Calculated properties

## m-HfO<sub>2</sub>, aluminum-tungsten pair (AlHf–WHf), lowest-energy configuration for each charge state
DD-r²SCAN results
remark: its two charges lie on unlike sites or axes; not checked against measurements
trap level E<sub>t</sub> − E<sub>v</sub> (0/−1): 4.20 eV
pressure derivative of the (0/-1) level position above the valence-band maximum: 19 meV/GPa
pressure coefficient of the energy separation from the (0/-1) level up to the CBM: -12 meV/GPa

## GaN(10-10) fully covered with Ga–NH<sub>2</sub> and N–H groups (one adsorbate per top-layer Ga or N), band of the bend of NH bonded to Ga and Si (the higher in wavenumber of 2 such; one mode per cell) at the reacting site after the step N-H* + SiMe3(NMe2) → N-SiMe3* + HNMe2, 1.0 nm² surface cell
r²SCAN+rVV10 results
remark: not checked against measurements; the product may have lower forms
integrated IR absorption intensity per cell, polarised along the surface normal: 33 km/mol

## amorphous In-Ga-Zn oxide (In:Ga:Zn = 1:2:1), In atom (bonded to 5 O; 2.97 Å from the defect) at interstitial H (charge +1; as a hydroxyl; nearest metals Ga at 2.5 Å, In at 2.7 Å, In at 3.0 Å, Zn at 3.0 Å and Ga at 3.1 Å)
LAK on r²SCAN geometries results
remark: such values missed their lab check, which had only other elements; a learned potential made the glass
QCC C_Q for In-115: -288 MHz

## a-Ga-Zn-O (cation ratio Ga:Zn = 1:2), O atom (bonded to 1 Ga and 3 Zn; 3.27 Å from the defect) at interstitial H (charge -1; as H on metal; nearest metals Zn at 1.6 Å, Zn at 1.7 Å, Ga at 2.5 Å, Zn at 2.9 Å and Zn at 2.9 Å)
LAK on r²SCAN geometries results
remark: such values missed their lab check; a learned potential made the glass; usually not the lowest form at this charge; includes a lasting rearrangement of the glass; the sign means little, as η is near 1
¹⁷O C_Q: 1.92 MHz

## gas-phase reaction MoCp2 + SiF(OH)(OSiH3)2 → MoH(OSiF(OSiH3)2)Cp2, second reactant: a molecular model of a silanol beside a fluoride; surface modeled: silica
PBE0-D3(BJ)//ωB97X-D3(BJ) results
remark: not checked against measurements
molar reaction enthalpy Δ<sub>r</sub>H at T = 298 K: -125.3 kJ/mol

## monoclinic ZrO2 (P21/c), Rh on Zr's site, charge 0, spin 1/2, about C1 symmetry, nucleus: O with 1 Rh at 2.07 Å and 3 Zr at 2.17 to 2.29 Å, 2.07 Å from the atom with the most spin
r²SCAN on HSE06 geometries results
e²qQ/h for ¹⁷O: -4.27 MHz
N↑ − N↓ in the atom's Voronoi cell: 0.016 electrons

## reaction Cu(hfac)(vtms)* + H* → Cu(vtms)* + Hhfac* on Cu(111), Hhfac: hexafluoroacetylacetone (enol), hfac: hexafluoroacetylacetonate, vtms: vinyltrimethylsilane, SiC5H12
optB88-vdW//rev-vdW-DF2 results
remark: this method puts whole depositions too far uphill
surface reaction energy ΔE, each adsorbate in its own cell: 0.51 eV

## diamond (C), tin-carbon pair (Sn<sub>C</sub>–C<sub>i</sub>), lowest-energy configuration for each charge state
DD-r²SCAN results
remark: depends on the cell's size; the spin is unsure
relaxation volume in charge state 0: 26.9 Å^3
minimum dE_f/dε over defect orientations for biaxial tensile strain in the (001) plane, charge state 0: -1606 meV/%
biaxial strain coefficient of the defect formation energy ((001) plane, tensile positive), highest value over all orientations, charge state 0: -1010 meV/%
strain derivative of the defect formation energy for uniaxial stress along [110] (tensile strain positive), charge state 0, minimum over defect orientations: -869 meV/%
strain sensitivity of the defect formation energy under [110] uniaxial tensile stress, signed maximum over orientations (q = 0): -469 meV/%

## alpha-quartz SiO<sub>2</sub> (P3<sub>2</sub>21, no. 154), phosphorus-vacancy pair (PSi–VSi), net magnetization 1 μB (q = -2), 0 μB (q = -3), metastable geometry for q = -2
HSE results
remark: one charge is never the lowest (negative U); an unsure charge correction; such values missed their lab check
Franck–Condon shift d<sub>FC</sub> in charge state -2, from the geometry of charge state -3: 1.15 eV
Huang–Rhys factor in charge state -2, starting from the geometry of charge state -3: 33
effective phonon frequency ħΩ for charge state -2 in the -2/-3 configuration coordinate diagram: 27 meV
Franck–Condon shift d<sub>FC</sub> in charge state -3, from the geometry of charge state -2: 1.42 eV
Huang–Rhys factor in charge state -3, starting from the geometry of charge state -2: 40
effective phonon frequency ħΩ for charge state -3 in the -2/-3 configuration coordinate diagram: 29 meV

## reaction HI* → H* + I* on Ru(0001) precovered with 0.6 cymene per nm², 1.59 nm² cell, cymene: p-cymene
harmonic transition-state theory on rev-vdW-DF2 results
remark: this method missed its lab check on clean surfaces' barriers; the path may rise further; only an estimate, as no saddle converged
log10 of the backward rate constant in site⁻¹ s⁻¹ at 300 °C and unit coverages: -7.7

## hydroxylated α-Al<sub>2</sub>O<sub>3</sub> (0001) facet with bridge-bonded OH at a surface concentration of 15.3/nm², surface O atom (bonded to H and 2 Al, and to Co of the adsorbate; donating 2 H bonds to O; level with the adsorbate-free surface's top heavy atom) beside the adsorbed product of the step O-H* + CoCp(CO)2 → O-Co(CO)2* + CpH, θ = 0.73 nm⁻²
HSE06 ΔSCF on r²SCAN+rVV10 geometries results
remark: its lab check passed, but had no case like this; the product may have lower forms
O 1s BE (vs. E<sub>vac</sub> of the adsorbate-free surface, one-point calibration to experiment): 536.22 eV
O 1s CLS relative to the substrate component: 2.06 eV

## β-Si<sub>3</sub>N<sub>4</sub>(0001) at a coverage of 6.0 Cl nm⁻² plus 6.0 NH nm⁻², etch step Cl2(g) → Cl (near the surface, with no covalent bond to it) + Cl (on the site's own Si), with the surface's Si-Cl parted, which frees Cl, where Cl isn't free, but shares its unpaired electron with Cl, 2.6 Å away (the first reaction of Cl2 near the Si-N back bond (to *N) of (*N)2(*NH)SiCl), 1.50 nm² supercell
HSE06-D3(BJ)//r²SCAN+rVV10 results
remark: not checked against measurements
binding energy of the reactant on the surface before reaction (negative if bound): -0.23 eV
reaction energy from the separated reactants to the product: 2.07 eV

## a regular In-O bond near the interface of Al2O3 on cation-terminated In0.5Ga0.5As(001), 0.5 Å into the amorphous Al2O3 from interface 1, the upper cation-terminated (001) face of In0.5Ga0.5As against Al2O3, total charge 0, reaction: among the atoms of In-O + HF, a step that breaks In-O and F-H and forms O-H
HISS results
remark: one path at one site in one model; a more direct path may be much lower; not checked against measurements
transition-state energy relative to the isolated neutral site and gas-phase HF: 0.75 eV

## AlN, titanium-zinc pair (TiAl–ZnAl), charge -1, spin 1/2, about Cs symmetry, nucleus: Al with 4 N at 1.86 to 1.89 Å, 3.01 Å from the atom with the most spin, mean of 2 alike
HSE results
remark: the isotropic part lacks core polarization
isotropic hyperfine parameter a for ²⁷Al: 13.8 MHz
²⁷Al anisotropic hyperfine constant b (A∥ = a + 2b): 0.75 MHz

## the aqueous cleavage of the Si-N bond of SiF3-N(CH3)2 (a cluster model of SiCN) by water, 3 further explicit waters, in pure water, an alternative to the lowest path found, associative path
PBE0-D3(BJ)/SMD//B3LYP-D4 results
remark: this method missed its lab check; a structure keeps a stray imaginary mode; ωB97M-V's Si-N barriers are far below those from measured etch rates
Gibbs free energy of activation ΔG‡ at 25 °C for the greatest climb from the reactants or any previously reached minimum: 52.3 kJ/mol

## the reactant complex of the gas-phase abstraction NbH3Cp2 + NH2 → NbH2Cp2 + NH3, doublet
ωB97M-V//ωB97X-D3(BJ) results
remark: not checked against measurements
enthalpy relative to the separated reactants at 298 K: -14.7 kJ/mol

## fluorine-passivated Ge(100)-2×1 surface with one fluorine atom on each dimer atom, etch step (*Ge)GeF3 + HF(g) → *GeH + GeF4(g) (HF breaking the last Ge-Ge back bond; once the site has reacted with 2 F2), cell area 1.28 nm²
HSE06-D3(BJ)//r²SCAN+rVV10 with a ωB97M-V cluster correction results
remark: r2SCAN+rVV10 missed its lab check on barriers; other bonds change too
E<sub>a</sub> (from the adsorbed state): 2.23 eV
saddle-point energy relative to the separated-reactant asymptote: 1.67 eV

## MgO, copper atom occupying a magnesium lattice site (CuMg), spin state with total moment 2 μB for defect charge +1 and 1 μB for defect charge 0
r²SCAN results
remark: such barriers missed their lab check, and real ones can be far lower
Marcus barrier for valence-band hole capture by the 0 charge state: 0.00 eV

## am-Ga<sub>2</sub>O<sub>3</sub>, 14 O atoms (those within 4 Å of the defect) at an O vacancy holding one H (charge +1; as H on metal; the missing O was bonded to 3 Ga; nearest metals Ga at 1.9 Å, Ga at 2.2 Å, Ga at 2.2 Å, Ga at 3.2 Å and Ga at 3.4 Å)
r²SCAN results
remark: not checked against measurements; a learned potential made the glass; without the cell's charged background, about 0.2 eV higher per unit of positive charge
site-averaged initial-state O 1s CLBE shift relative to the same sites without the defect: 0.08 eV

## Nb (Im-3m, no. 229), S interstitial at the 1/2⟨111⟩ edge dislocation, Burgers vector b = 1/2⟨111⟩, ξ = ⟨112⟩, glide on (110), linear defect density of 1 per 8.0 Å
r²SCAN on PBEsol geometries results
remark: this method missed its lab check in other metals
dislocation binding energy E<sub>b</sub> (E<sub>b</sub> > 0 means attraction): 1.16 eV

## MgZnSe<sub>2</sub> (P-4m2, no. 115), calcium atom occupying a magnesium lattice site (CaMg), ordered phase of the alloy
HSE results
sole stable charge state: 0.00 e

## monolayer of TaOBr<sub>2</sub> isostructural with NbOI<sub>2</sub>, polar initial guess, then relaxed
PBEsol with spin-orbit coupling results
remark: not checked against measurements; it has no polar well
valence band maximum relative to the vacuum above (at X): -5.360 eV
Y-point conduction-band minimum (CBM) measured from the upper-surface vacuum level: -4.516 eV

## Al2O3 on Al0.25Ga0.75N(0001), Ga atom (bonded to 3 N at 1.99 to 2.12 Å and 1 Al at 2.76 Å; 1.8 Å from the defect's centre; 3.3 Å into the Al0.25Ga0.75N from the interface at the Ga face (0001) of Al0.25Ga0.75N) at an N vacancy (charge -1; 4.0 Å into the Al0.25Ga0.75N from the interface at the Ga face (0001) of Al0.25Ga0.75N) in a stack
HSE06 ΔSCF results
remark: atoms' shifts narrowly missed their lab check; one small model of the interface; the glass has partly ordered
Ga 2p XPS chemical shift relative to the average binding energy inside defect-free Al<sub>0.25</sub>Ga<sub>0.75</sub>N: -1.02 eV

## a-In-Zn-O (cation ratio In:Zn = 1:1), O atom (bonded to 3 In; 3.52 Å from the defect) at interstitial H (charge -1; as a hydroxyl; nearest metals Zn at 2.5 Å, In at 2.6 Å, In at 2.8 Å, Zn at 2.8 Å and In at 3.5 Å)
LAK on r²SCAN geometries results
remark: such values missed their lab check; a learned potential made the glass; it may ionize in a larger cell; metals trap two of the electrons, and in HSE06 such forms are almost never as stable as charge +1; includes a lasting rearrangement of the glass
¹⁷O C_Q: 5.31 MHz